DFT results

HSE06 gives Sr$_{2}$FeF$_{6}$ (P2$_{1}$/c) a theoretical minimum direct band gap of 4.30 eV.

r²SCAN predicts that MgRuCuSn (F$\bar{4}$3m) has a mean atomic volume of 15.6 Å³/atom.

r²SCAN gives V$_{8}$Mn$_{2}$Fe (C2/m) a V 3d partial density of states at the Fermi level per eV per V atom of 0.48, a Mn 3d partial density of states at the Fermi level per eV per Mn atom of 0.31 and a Fe 3d partial density of states at the Fermi level per eV per Fe atom of 0.30.

r2SCAN+rVV10 predicts that LiAuI4 (P21/c) has a ratio of bulk to shear moduli (K/G) of 2.01, a longitudinal sound velocity of 2.19 km/s, a transverse sound velocity of 1.20 km/s, a Debye sound velocity v$_{D}$ of 1.34 km/s, a Debye temperature of 124 K and a κ$_{min}$ of 0.25 W m-1 K-1.